PBEsol gives a neutral Na vacancy in NaSrAs [P-62m] (27-atom cell) an avg. 1NN radial relaxation around the defect (+ outward, − inward) of -0.038 Å and a max. displacement of host atoms of 0.171 Å.
PBEsol predicts that the (100) surface of TaNbN [P4/nmm] (6.2 Å film) has a mean NN distance of 2.096 Å, a slab thickness between the outermost nuclei of 4.844 Å and a shortest interatomic distance d_min of 2.009 Å.
PBEsol predicts that a neutral vacant Sb site (VSb) (site 7 of 7) in InGa4Al2Sb7 [Cm] (42 atoms/cell) has an avg. 1NN radial relaxation around the defect (+ outward, − inward) of -0.495 Å and a max. displacement of host atoms of 0.888 Å.
PBEsol gives a substitutional N impurity at the C site (NC) in HfTaC2 [R-3m] (x_N = 25%) a N(E) within ~0.4 eV of EF of 0.285 states/eV per atom.
PBE predicts that InBAsP [I212121] has a ΔEf of 0.13 eV/atom.
PBEsol gives a neutral vacant N site (VN) (next to 6 Ti) in HfTi2N3 [P-3m1] (24 atoms/cell) an avg. 1NN radial relaxation around the defect (+ outward, − inward) of 0.076 Å and a max. displacement of host atoms of 0.076 Å.
PBE predicts that FePd(10-10) surface [P6_3/mmc] (slab thickness = 4.6 Å) (remark: doubtful: it includes the strain energy of another functional's geometry) has a surface energy γ of 1.46 J m⁻².
LDA gives CaCuP [P6_3/mmc] a N(E) within ~0.4 eV of EF of 0.206 states/eV per atom.
HSE06@PBE gives InGaS2 [R3m] a computed lowest direct band-gap energy E_dir of 1.639 eV.
LAK gives delta-WN [P-6m2] a N(E) within ~0.4 eV of EF of 0.514 states/eV per atom.
r2SCAN+D3(BJ) gives Hf2ZrTiCl12 [P-31m] a computed band gap Eg of 0.00 eV.
PET-OMAD-S (machine-learned potential) gives MgZnSi2N4 [Pc] a volume of 10.5 Å³ per atom.
HSE06@PBE predicts that hexagonal Y2O3(11-20) surface [P-3m1] (slab thickness = 7.3 Å) has a CBM depth below vacuum of 1.39 eV. Experimentally, Y2O3 (Ia-3) has an electron affinity of 1.84 eV.
PBE+D4 gives the (110) surface of LaCu2In [Fm-3m] (7.2 Å film) (remark: doubtful: it includes the strain energy of another functional's geometry) a surface energy γ of 1.27 J m⁻².
SevenNet-l3i5+D3(BJ) (machine-learned potential) gives GdY2N3 [P-3m1] a ΔEf of -1.83 eV/atom.
LDA gives InAl2N3(11-20) surface [P3m1] (slab thickness = 9.8 Å) a CBM depth below vacuum of 4.26 eV.